DFT results

BN in F-43m, C on B's site next to interstitial H, charge -1, spin 1/2, about Cs symmetry, nucleus: B with 4 N at 1.54 to 1.57 Å, 2.43 Å from the atom with the most spin, mean of 2 alike
functional: PBEsol on HSE06 geometries
remark: this charge is never the stable one
¹¹B isotropic HFCC: 12.5 MHz
¹¹B anisotropic hyperfine constant b (A∥ = a + 2b): 1.57 MHz
boron-11 quadrupole coupling constant (QCC): -0.14 MHz
integrated spin magnetization in the atom's Voronoi volume: 0.020 electrons